First-principles data

1. Sn3HfO8 (P-4m2): PBEsol density 8.120 g/cm³, mean distance to the nearest neighbour 2.037 Å, lattice constant a 3.561 Å, lattice constant c 10.69 Å, mean distance from the Sn site to its 4 nearest neighbours 2.041 Å
2. BiCs3 (Fm-3m): SevenNet-l3i5 (machine-learned potential) volume 53.1 Å³ per atom
3. Al2Ga6TeSe7 (P3m1), +1% (10-10) biaxial strain: r2SCAN+D3(BJ) volume 25.7 Å³ per atom
4. Al2GaInP4 (Pm), uniaxial [010] strain of -1.5%: HSE06@PBE computed band gap 2.20 eV
5. Hf2Ti4C5 (R-3m): PET-OMat-S (machine-learned potential) energy of formation -0.70 eV per atom
6. GaLiS2 (R-3m): PBEsol density 3.626 g/cm³, mean distance to the nearest neighbour 2.492 Å, lattice constant a 3.516 Å, lattice constant c 18.07 Å, mean distance from the Ga site to its 6 nearest neighbours 2.454 Å [experiment: GaLiS2 (Pna21): density 2.94 g/cm³ (calculated X-ray density)]
7. YHf2Zr (Pmm2), +2.4% uniaxial strain along [001]: PBEsol lattice constant a 3.231 Å, lattice constant b 5.098 Å, lattice constant c 5.802 Å, density 9.334 g/cm³, mean distance to the nearest neighbour 3.145 Å, shortest distance from Hf to its first shell of neighbours 3.105 Å
8. Ge3C5 (P-43m): PET-OMAD-S (machine-learned potential) lowest optical phonon at the zone centre (negative if imaginary) 238.6 cm⁻¹
9. Sn3ZrSe8 (R-3m): PET-OMAD-S (machine-learned potential) elastic constant C44 19.40 GPa
10. GeS, 2D form, both in-plane lattice constants changed by -2.4%: PBE mean electron mass 0.27 electron masses
11. SnSiO4 (P21), +1.6% biaxial strain parallel to (100), zero out-of-plane strain: LDA computed band gap 2.68 eV
12. Cu3Co3Fe2 (P-4m2): revTPSS net moment 1.34 μB per atom
13. Hf8C3N3 (Cm), Cm ordered phase, 67% dissimilar pairs: BLYP density of states within about 0.4 eV of the Fermi level 0.440 states/eV per atom
14. VWCP (R3m): PBE density 9.454 g/cm³, mean distance to the nearest neighbour 2.193 Å, lattice constant a 3.103 Å, lattice constant c 17.55 Å, mean distance from the P site to its 6 nearest neighbours 2.575 Å
15. Pb2SSe (P4/mmm), uniaxial [001] strain of +3%: PBEsol mean transverse strain -0.270 %
16. InNaO2 (R-3m): PET-OMat-S (machine-learned potential) lowest optical phonon at the zone centre (negative if imaginary) -126.9 cm⁻¹
17. ZrHf2GeSi2N8 (C2), uniaxial [010] strain of -1%: PBEsol (remark: doubtful: the differences between the cells may be largely numerical noise or rounding) mean electron mass 0.65 electron masses
18. HfS2, 2D form: WC computed smallest direct gap 1.996 eV
19. AlHfC2 (R-3m), +2% (0001) biaxial strain: PBE density of states within about 0.2 eV of the Fermi level 0.518 states/eV per atom, mean Fermi velocity 4.579 10⁵ m/s, energy relative to the unstrained cell 10.95 meV/atom, mean in-plane stress, positive in tension 7.732 GPa
20. BaSrTi2O6 (P4/mmm): PET-OMAD-S (machine-learned potential) volume 12.2 Å³ per atom
21. AuAg2Mg (Fm-3m): r²SCAN density of states within about 0.2 eV of the Fermi level 0.283 states/eV per atom, mean Fermi velocity 12.97 10⁵ m/s
22. Fe4STe3 (I4mm), at 6 GPa: r2SCAN+rVV10 density of states within about 0.2 eV of the Fermi level 0.523 states/eV per atom, spin polarisation near the Fermi level 20.77 %, largest spin moment on one atom 2.286 μB
23. HgCdSe2 (P3m1), uniaxial [1-100] strain of +1.2%: PBE lowest optical phonon at the zone centre (negative if imaginary) 27.84 cm⁻¹
24. AlGaP2Se8 (C2): MACE-MPA-0+D3(BJ) (machine-learned potential) shear modulus (Hill average) 13.27 GPa, Young's modulus (Hill average) 34.31 GPa, Poisson's ratio (Hill average) 0.293, longitudinal speed of sound in a polycrystal 3.244 km/s, transverse speed of sound in a polycrystal 1.755 km/s, elastic Debye temperature 198.4 K
25. CdI2, 2D form, both in-plane lattice constants changed by +0.8%: PBEsol energy relative to the unstrained cell 0.692 meV/atom, mean in-plane stress, positive in tension 0.283 N/m
26. Pt2CoIrO6 (Cmmm): PBE+U volume 11.5 Å³ per atom
27. CuLiS (F-43m): PBEsol+D3(BJ) computed band gap 1.22 eV [experiment: CuLiS (phase not stated): optical gap 2.0 eV (indirect transition assumed, sputtered film, optical transmission and reflection)]
28. Ti3SiO8 (C2): r²SCAN (remark: doubtful: it includes the strain energy of another functional's geometry) energy of formation -3.14 eV per atom
29. InCuO3 (R3m): PBE energy of formation -0.93 eV per atom
30. In3P2As (Cm): GFN1-xTB (tight binding) volume 27.1 Å³ per atom
31. Zn5Hg2CdTe8 (Pm): LDA density 6.584 g/cm³, mean distance to the nearest neighbour 2.634 Å, lattice constant a 7.553 Å, lattice constant b 4.344 Å, lattice constant c 14.31 Å, β of the conventional cell 90.00 °
32. Ca2AlTaO6 (I4/m), -2% uniaxial strain along [100]: SevenNet-l3i5 (machine-learned potential) volume 11.3 Å³ per atom